Simulation summary

When a Sb atom (in C6H18SbSi2Zn; bonded to Zn and 2 Si) of the adsorbed product of the step O-ZnCl* + Sb(SiMe3)3 → O-Zn(Sb(SiMe3)2)* + SiMe3Cl (earlier: ZnCl2 binds at O-H and loses Cl as HCl) on OH-terminated α-cristobalite SiO2(101) bearing 4.9 single Si–OH groups per square nanometer (coverage = 0.61/nm2) is calculated with HSE06 ΔSCF on r2SCAN+rVV10 geometries (remark: its lab check passed, but had no case like this; its calibration, in a metal, may not carry over; the product may have lower forms), the Sb 3d5/2 core ionization energy (relative to the vacuum level of the surface with no adsorbate, calibrated using one experimental peak) is 533.20 eV.